First-principles data

With GFN1-xTB (tight binding), we obtain for In<sub>3</sub>PAs<sub>2</sub> in I-4m2, tetragonal (remark: without LO-TO splitting) a top zone-centre optical mode of 331 cm^-1. Calculations on Fe<sub>6</sub>CoCr in I4/mmm, tetragonal with PET-OMat-S (machine-learned potential) (remark: without LO-TO splitting) yield a top zone-centre optical mode of 286 cm^-1. Calculations on Cu<sub>5</sub>Rh in P-3m1, trigonal with MACE-MPA-0 (machine-learned potential) (remark: without LO-TO splitting) yield a top zone-centre optical mode of 236 cm^-1. Calculations on MnGeF<sub>4</sub> in C2/c, monoclinic with PET-OMat-S (machine-learned potential) (remark: without LO-TO splitting) yield a top zone-centre optical mode of 396 cm^-1. Calculations on SnAlFe in I4mm, tetragonal with PBEsol (remark: without LO-TO splitting) yield a top zone-centre optical mode of 361 cm^-1. Calculations on ZnLaMg<sub>2</sub>P<sub>3</sub> in P6<sub>3</sub>/mmc, hexagonal with PET-OMAD-S+D3(BJ) (machine-learned potential) (remark: without LO-TO splitting) yield a top zone-centre optical mode of 423 cm^-1. With rVV10, we obtain for Sn<sub>3</sub>NbSSe<sub>7</sub> in P3m1, trigonal (remark: without LO-TO splitting) a top zone-centre optical mode of 296 cm^-1. Calculations on AgCdCO<sub>3</sub>H in P-6m2, hexagonal with SevenNet-0+D3(BJ) (machine-learned potential) (remark: without LO-TO splitting) yield a top zone-centre optical mode of 1922 cm^-1. Calculations on Hg<sub>3</sub>BeS<sub>4</sub> in P-43m, cubic with MACE-MPA-0 (machine-learned potential) (remark: without LO-TO splitting) yield a top zone-centre optical mode of 432 cm^-1. With r2SCAN, we obtain for AgCuSbO<sub>3</sub> in Pc, monoclinic (remark: without LO-TO splitting) a top zone-centre optical mode of 647 cm^-1. Calculations on PbCo<sub>2</sub>V in Fm-3m, cubic with HSE06 (remark: doubtful: the cell isn't fully relaxed; without LO-TO splitting) yield a top zone-centre optical mode of 204 cm^-1. With r2SCAN, we obtain for niccolite (nickel monoarsenide) (biaxially strained by -1.5% in the (10-10) plane) (remark: without LO-TO splitting) a top zone-centre optical mode of 303 cm^-1. Calculations on Ni<sub>5</sub>Co in Cmmm, orthorhombic with MACE-MPA-0 (machine-learned potential) (remark: without LO-TO splitting) yield a top zone-centre optical mode of 263 cm^-1. With PBEsol, we obtain for Ta3Nb2C5 in Immm (remark: without LO-TO splitting) a top zone-centre optical mode of 670 cm^-1. Calculations on NbBaP<sub>2</sub> in R-3m, rhombohedral with HSE06 (remark: without LO-TO splitting) yield a top zone-centre optical mode of 356 cm^-1. With SevenNet-0 (machine-learned potential), we obtain for FeTi<sub>4</sub> in I4/m, tetragonal (remark: without LO-TO splitting) a top zone-centre optical mode of 198 cm^-1. Calculations on MnCo2Ni in I-4m2 with PBEsol (remark: without LO-TO splitting) yield a top zone-centre optical mode of 298 cm^-1. With HSE06, we obtain for InCdAg<sub>6</sub> in P4/mmm, tetragonal (remark: doubtful: the cells may differ in a second way, such as a distortion that only some of them made, so their differences needn't come from the stated change; without LO-TO splitting) a top zone-centre optical mode of 146 cm^-1. With PBEsol, we obtain for Ca3CuN2O in P4/mmm (remark: without LO-TO splitting) a top zone-centre optical mode of 687 cm^-1. With PBEsol, we obtain for ZnCd<sub>2</sub>Mg<sub>3</sub>O<sub>6</sub> in P3m1, trigonal (remark: without LO-TO splitting) a top zone-centre optical mode of 620 cm^-1. With rVV10, we obtain for CH3SiNO in Pnma (at 6 GPa) (remark: without LO-TO splitting) a top zone-centre optical mode of 2311 cm^-1. With MACE-MPA-0 (machine-learned potential), we obtain for Cd<sub>2</sub>SnPb<sub>3</sub>S<sub>6</sub> in P-3m1, trigonal (remark: without LO-TO splitting) a top zone-centre optical mode of 263 cm^-1. Calculations on In<sub>5</sub>Ni<sub>4</sub> in I4/mmm, tetragonal with MACE-MPA-0 (machine-learned potential) (remark: without LO-TO splitting) yield a top zone-centre optical mode of 182 cm^-1. With BEEF-vdW, we obtain for ordered HfGa<sub>0.5</sub>Al<sub>1.5</sub> in R-3m, rhombohedral (remark: without LO-TO splitting) a top zone-centre optical mode of 471 cm^-1. Calculations on In<sub>3</sub>Ag<sub>12</sub>Fe in P4/mmm, tetragonal with PBEsol (remark: without LO-TO splitting) yield a top zone-centre optical mode of 184 cm^-1. With PET-OMat-S (machine-learned potential), we obtain for ordered Ta<sub>0.5</sub>Nb<sub>0.5</sub>As in Imm2, orthorhombic ((001) biaxial strain, ε<sub>∥</sub> = +2.4%, ε<sub>⊥</sub> = 0) (remark: without LO-TO splitting) a top zone-centre optical mode of 245 cm^-1. With SevenNet-l3i5 (machine-learned potential), we obtain for Ta2CoAg in Pmm2 (remark: without LO-TO splitting) a top zone-centre optical mode of 200 cm^-1. Calculations on CsAsO2 in P3121 with SevenNet-0 (machine-learned potential) (remark: without LO-TO splitting) yield a top zone-centre optical mode of 757 cm^-1. Calculations on ordered NiSi<sub>0.5</sub>Ge<sub>0.5</sub> in Fm-3m, cubic (under an applied pressure of 4 GPa) with MACE-MPA-0 (machine-learned potential) (remark: without LO-TO splitting) yield a top zone-centre optical mode of 233 cm^-1. Calculations on Hg<sub>3</sub>Sn<sub>3</sub>Se<sub>2</sub>Te<sub>4</sub> in C2/m, monoclinic (ordered C2/m structure with 50% unlike-atom pairs) with PET-OMAD-S (machine-learned potential) (remark: without LO-TO splitting) yield a top zone-centre optical mode of 134 cm^-1. With MACE-MPA-0 (machine-learned potential), we obtain for Ni<sub>2</sub>Cr<sub>2</sub>C in R-3m, rhombohedral (remark: without LO-TO splitting) a top zone-centre optical mode of 596 cm^-1. With SevenNet-l3i5 (machine-learned potential), we obtain for HfSrSb in I4/mmm, tetragonal (remark: without LO-TO splitting) a top zone-centre optical mode of 133 cm^-1.